## hexagonal HfNi₆Sn [P-6m2, No. 187]
DFT-r2SCAN results
phonon-limited resistivity at 300 K: 27.4 μΩ cm

## MgS2O6 [R3]
DD-r2SCANH+SOC results
calculated band gap: 9.47 eV

## tetragonal Al₃MnRh₂ [P4/mmm, No. 123], +1.5% biaxial strain in the (001) plane, other dimensions held
DFT-PBEsol results
remark: without LO-TO splitting
top optical phonon: 392 cm-1

## orthorhombic AlAuCuGa [Cmme, No. 67]
vdW-DF3-opt1 results
density of states within about 0.2 eV of the Fermi level: 0.279 states/eV per atom

## tetragonal Si₃Sn [P-4m2, No. 115], at 1 GPa
DFT-HSE06 results
calculated band gap: 0.74 eV

## orthorhombic Cd₂STe₂Zn [C222, No. 21]
DFT-PBEsol results
volume: 25.6 Å³/atom

## tetragonal GaLiPbZn₂ [I-4m2, No. 119]
DFT-HSE06 results
density of states within about 0.2 eV of the Fermi level: 0.247 states/eV per atom

## tetragonal CdGeNa₂Se₄ [I-4, No. 82]
DFT-PBEsol results
hole mass (harmonic mean over directions): 0.470 m_e
shear modulus (Hill average): 5.69 GPa
Young's modulus (Hill average): 15.82 GPa
elastic constant C11: 49.66 GPa
elastic constant C12: 23.76 GPa
elastic constant C13: 24.95 GPa

## HfTeH2 [R3m]
DFT (LDA) results
remark: without LO-TO splitting
top optical phonon: 1323 cm-1

## LuTaN2 [P63/mmc]
DFT-HSE06 results
elastic constant C44: 202.3 GPa
Poisson's ratio (Hill average): 0.208
longitudinal speed of sound in a polycrystal: 6.296 km/s
transverse speed of sound in a polycrystal: 3.822 km/s
elastic Debye temperature: 556.7 K

## cubic GaNi₂V [Fm-3m, No. 225]
r2SCAN+rVV10 results
calculated band gap: 0.00 eV

## hexagonal AgAuTeY₂ [P-6m2, No. 187], at 6 GPa
DFT-PBEsol results
lowest optical phonon at the zone centre (negative if imaginary): 42.02 cm⁻¹

## MgZn2Se2Te [P3m1]
DFT (LDA) results
calculated band gap: 0.26 eV

## tetragonal Be₂SeTe [I-42d, No. 122], +2.25% biaxial strain in the (100) plane
OFR2 results
volume: 20.1 Å³/atom

## Ga3AlP4 [R3m]
DFT-HSE06 results
calculated band gap: 2.27 eV

## monoclinic BiS₄Sb₃Te₂ [Cm, No. 8]
DFT (LDA) results
remark: doubtful: it includes the strain energy of another functional's geometry
energy of formation: -0.29 eV/atom